Calculated properties

At the r2SCAN level, the (10-11) surface of InSi8P [R3m] (remark: may be polar) shows a surface formation energy of 1.33 J/m^2.
At the G0W0 from r2SCAN level, Ge1 Hf1 [No. 62] (start: r²SCAN) shows a G0W0 electron lifetime at 2 eV of 12.5 fs, a G0W0 electron inelastic mean free path at 2 eV of 6.3 nm, a τh at 2 eV (G₀W₀) of 12.1 fs, a hot-hole inelastic mean free path λh at 2 eV from one-shot GW of 4.4 nm and a G0W0 electron inelastic mean free path at 5 eV of 0.8 nm.
At the r2SCAN+rVV10 level, the (110) surface of CaPb4Se5 [P4/nmm] shows a VBM depth below vacuum of 4.68 eV.
At the r2SCAN level, LaMo3O6 [P-1] (temperature: 300) shows a lattice contribution to the c-axis thermal conductivity at 300 K from Boltzmann transport theory at the r2SCAN level of 7.59 W/mK.
According to r2SCAN, MgIr8Al7 [Pm-3m] has an elastic shear modulus of 143 GPa and a Young's modulus of 359 GPa.
According to HSE06, Cd1 Cs3 Ga1 S4 [No. 19] has a magnetic moment per atom of 0.00 μB/atom.
According to r2SCAN+U, Al1 B1 Ni1 O4 [No. 62] (temperature: 300) (remark: without scattering by spins) has a maximum directional κL at 300 K from the r2SCAN+U phonon Boltzmann transport equation of 20.36 W/mK, an average lattice thermal conductivity of the isotopically pure crystal at 300 K (BTE, r2SCAN+U) of 17.64 W/mK, an a-axis lattice thermal conductivity κ_lat at 300 K (r2SCAN+U, phonon BTE) of 20.36 W/mK, a κ_lat,b (300 K, BTE, r²SCAN+U) of 11.39 W/mK and a r²SCAN+U Boltzmann transport lattice thermal conductivity κ_lat along [001] at 300 K of 19.93 W/mK.
At the r2SCAN level, Cs6MgTl6Ge6 [R-3] shows a magnetic moment per atom of 0.00 μB/atom.